- process e⁻ + MnH(CO) → MnH⁻ + CO (DEA, gas phase): B2GP-PLYP-D3(BJ)//ωB97X-D3(BJ) (remark: not checked against measurements; spin-contaminated) thermochemical threshold at 0 K -0.26 eV
- amorphous In-Ga-Zn oxide (In:Ga:Zn = 2:1:1), In atom (bonded to 6 O at 2.08 to 2.64 Å), defect-free, quenched sample 4: HSE06 on r2SCAN geometries (remark: such values missed their lab check, which had only other elements; a learned potential made the glass) ¹¹⁵In nuclear quadrupole coupling constant (C_Q) -256 MHz
- ZnGaInO$_4$ in P2/m, Hg atom occupying a Ga lattice site, ordered cation arrangement, net magnetization 0 μB (q = +1), 1 μB (q = 0): HSE06 + one-dimensional multiphonon theory (remark: other routes probably dominate; such values missed their lab check badly, and real capture can be far faster) direct nonradiative multiphonon electron capture cross section at T = 300 K, initial charge state +1 8.8e-22 cm², direct nonradiative multiphonon electron capture cross section at T = 150 K, initial charge state +1 9.9e-23 cm², direct nonradiative multiphonon electron capture cross section at T = 450 K, initial charge state +1 1.1e-20 cm², nonradiative electron capture coefficient at 300 K, direct multiphonon emission, for a center initially in charge state +1 2e-14 cm³/s, E$_σ$ for electron capture near 300 K, initial charge state q = +1 0.14 eV
- gaseous IrCp(SMe2), name: (cyclopentadienyl)(dimethyl sulfide)iridium: ωB97X-D3(BJ) (remark: a ground state's spin is unsure) net atomic charge of iridium in the Hirshfeld scheme -0.12 e, sum of Hirshfeld atomic charges over the C5H5 ligand -0.04 e, Hirshfeld charge on the dimethyl sulfide ligand 0.16 e
- diamond cubic Si, substitutional Se atom complexed with a substitutional In atom, charge +1, atom: Se with 3 Si at 2.45 Å and 1 In at 2.77 Å, part of the defect: HSE06 ΔSCF on r2SCAN geometries (remark: such values missed their lab check, which had only other elements; one k-point can split like atoms by about 0.3 eV; less sure, as charge may have moved towards the hole) Se 3d BE shift referenced to the selenium-on-silicon defect with charge 0 0.81 eV
- bare Ru(0001), reaction MeSH → SMe* + H* (by S-H scission; MeSH = methanethiol), 1.01 nm² cell, gas at 10 Pa: transition-state theory on r2SCAN+rVV10 (remark: this method missed its lab check on sticking probabilities) activation energy of the reaction from the adsorbed state, from the local Arrhenius slope at 250 °C 0.13 eV, log10 of the frequency factor for reaction of the adsorbed molecule in s⁻¹ at 250 °C 12.5, common logarithm of the forward reaction rate coefficient (per second, from the adsorbed state) at 250 °C 11.3, lg(k$_{rev}$/s⁻¹), T = 250 °C -3.1, log10 of the reaction probability at 250 °C 0.0
- S–Ag pair (neutral atoms, isolated), lowest-energy electronic state found: scalar-relativistic r2SCAN excitation energy from the lowest to the next electron configuration found at 0.25 Å 0.10 eV, excitation energy from the lowest to the next electron configuration found at 0.3 Å 0.41 eV, excitation energy from the lowest to the next electron configuration found at 0.4 Å 0.60 eV, excitation energy from the lowest to the next electron configuration found at 1 Å 0.28 eV, excitation energy from the lowest to the next electron configuration found at 1.1 Å 0.23 eV, excitation energy from the lowest to the next electron configuration found at 1.2 Å 0.55 eV
- o-HfO$_2$ in Pca2$_1$, diffusion of interstitial Ru, path: the lowest for long-range travel along one line, charge +2: DFT-PBEsol (remark: not checked against measurements) migration barrier E$_m$ 3.67 eV
- the reaction Ni(CH3N(CH3)CH2CHN(CH3)CH3)Cl2* → NiCl2* + CH3N(CH3)CH2CHN(CH3)CH3* on Al/Ni-terminated NiAl(110): optB88-vdW//rev-vdW-DF2 (remark: this method puts whole depositions too far uphill) reaction energy with each species adsorbed separately -0.04 eV
- a-Si$_3$N$_4$ (F: 4.3 nm⁻², NH: 4.3 nm⁻²), reaction N-H* + Hf(NMe2)4 → N-Hf(NMe2)3* + HNMe2 (Hf(NMe2)4 = tetrakis(dimethylamido)hafnium), slab cell with a surface area of 1.16 nm²: optB88-vdW//r2SCAN+rVV10 (remark: r2SCAN+rVV10 missed its lab check on barriers; crowded by its periodic images; its edge-sharing tetrahedra may be unusually reactive; one patch of a glass that a learned potential made; the slab has a lower form) activation barrier from the adsorbed state 0.60 eV, E$_{TS}$ relative to the separated reactants -0.89 eV
- amorphous indium gallium zinc oxide with an atomic ratio of In:Ga:Zn = 1:3:2, Ga atom (with a share of the trapped electrons; neighbours O at 1.84, 1.85 and 1.87 Å; nearest metal In at 2.70 Å; 1.59 Å from the defect) at an O vacancy (charge 0; the missing O was bonded to 2 In and 1 Ga; nearest metals Ga at 1.6 Å, In at 1.7 Å, In at 2.2 Å, Zn at 2.7 Å and Ga at 2.7 Å): DFT (r2SCAN) (remark: not checked against measurements; a learned potential made the glass; with the core hole its sign may differ) Ga 1s binding energy shift without final-state effects, relative to the Ga average in the defect-free film -0.03 eV, initial-state contribution to the Ga 1s binding energy shift, referenced to the same atom with no defect present 0.18 eV
- amorphous In-Ga-Zn oxide (In:Ga:Zn = 3:2:1), In atom (neighbours O at 2.07, 2.10, 2.11, 2.13 and 2.34 Å; nearest metal Zn at 2.94 Å; 2.56 Å from the defect) at interstitial H (charge +1; as a hydroxyl; nearest metals In at 2.6 Å, Ga at 2.6 Å, In at 2.8 Å, In at 3.1 Å and In at 3.1 Å): HSE06 on r2SCAN geometries (remark: such values missed their lab check, which had only other elements; a learned potential made the glass; includes a lasting rearrangement of the glass) ¹¹⁵In nuclear quadrupole coupling constant (C_Q) 112 MHz, quadrupolar asymmetry parameter η$_Q$ 0.63
- 4H-SiC in P6$_3$mc, antisite Si on the C sublattice, 4H polytype, charge +1, spin 1/2, on the quasi-cubic site of C, about C1 symmetry, nucleus: Si with 4 C at 1.88 to 1.91 Å, 4.8 Å from the atom with the most spin: hybrid DFT (HSE06) (remark: rough, as it's sensitive to the k-mesh; the isotropic part lacks core polarization) smallest-magnitude principal value of the ²⁹Si hyperfine tensor 1.85 MHz, intermediate-magnitude principal value of the ²⁹Si hyperfine tensor 14.0 MHz, silicon-29 hyperfine interaction along the principal axis of strongest coupling 14.7 MHz
- Ti$_2$N in P4$_2$/mnm, diffusion of interstitial F, F at the maximum of the energy profile for [001] diffusion, with 4 Ti and 4 N as neighbors: DFT (r2SCAN) (remark: rough, from a coarse k-mesh) relaxation volume ΔV$_{rel}$ 4.7 Å^3
- In$_5$RhLa in P4/mmm, relaxed using the r2SCAN functional: LAK Sharvin conductance per unit area through the (001) plane 0.308 ×10¹⁵ S/m², Sharvin conductance per unit area through the (100) plane 0.390 ×10¹⁵ S/m², Sharvin conductance per unit area through the (110) plane 0.424 ×10¹⁵ S/m², Sharvin conductance per unit area through the (101) plane 0.383 ×10¹⁵ S/m², Sharvin conductance per unit area through the (111) plane 0.405 ×10¹⁵ S/m²
- zinc- and zirconium-codoped wurtzite AlN, with 8.33% and 8.33% of cation sites occupied, respectively, (0001) film, +2% biaxial strain, one Al$_{40}$Zn$_4$Zr$_4$N$_{48}$ SQS, single-domain: r2SCAN+rVV10 e33 (clamped-ion) -0.42 C m⁻², internal-strain part of the piezoelectric stress constant e33 2.65 C m⁻², frozen-ion elastic constant C33 404 GPa